DFT-PBEsol run on YNbO4 (P2_1/c, #14) finished: a = 5.810 angstrom, lattice parameter b = 4.955 angstrom, unit-cell edge length c = 5.764 angstrom, crystal density = 5.253 g/cm^3, mean nearest-neighbor separation = 2.004 angstrom, angle β between the conventional lattice vectors a and c = 110.5 deg [observed: YNbO4 (C2/c): density 5.52 g/cm³]
DFT-r2SCAN run on InGaAlAs3 (11-20) surface (P3m1, #156), d_slab = 6.2 Å finished: ionisation energy = 5.37 eV